Calculated properties

| Formula | Case | Theory | Zero-point energy correction to the barrier relative to the adsorbed reactant [eV] | Zero-point energy correction to the TS energy with respect to the isolated reactants [eV] | Change in zero-point energy upon adsorption, before reaction [eV] |
|---|---|---|---|---|---|
| F/Si(100)-(2×1) with F-Si-Si-F dimers | etch step (*Si)SiF3 + HCl(g) → *SiH + SiClF3(g) (HCl breaking the last Si-Si back bond; once the site has reacted with 2 F2), 1.18 nm² cell | r2SCAN+rVV10 | -0.04 | -0.01 | 0.03 |